Simulation summary

We ran hybrid DFT (HSE06) on CsRbHfF$_4$Br$_2$ in P2/m (2/2 superlattice) (remark: doubtful: it relaxed to a cell whose proportions differ from the given one's by over 8%) and found that its computed band gap E$_g$ is 6.08 eV.
We ran vdW-DF3-opt2 on Zr$_2$CN in P4/mmm (1/1 superlattice) and found that its computed band gap E$_g$ is 0.00 eV.
When tetragonal VIr is calculated with SOGGA, the computed band gap E$_g$ is 0.00 eV.
When CuSiAsS in R3m is calculated with DFT-PBEsol (remark: doubtful: the gap is so narrow that the bands may be crossed or inverted), the computed band gap E$_g$ is 0.13 eV.